Ta4VMn5 intermetallic (P4/mmm, No. 123) by LDA => calculated bandgap energy 0.00 eV